| formula | space group | functional | result |
|---|---|---|---|
| Ba3Ag2Te4 | No. 12 | r2SCAN+rVV10 shifted to the HSE06 gap | calculated absorption onset relative to the band gap 0.38 eV; direct absorption edge (α = 10 μm⁻¹) 2.73 eV; absorption coefficient at 589 nm from direct transitions 0.00 per μm; ideal solar cell efficiency for a 0.5 μm thick absorber with direct absorption only 12.3 % |
| Rb5AgP2 | P63/mmc | r2SCAN+rVV10 | electron DOS effective mass 0.27 m_0; 300 K effective density of conduction-band states NC 3.6e+18 per cm³; spacing of the two lowest CBs 0.70 eV; hole effective mass 2.2 m_0; density of states effective mass of holes 4.2 m_0; effective density of states in the valence band at room temperature 2.2e+20 per cm³ |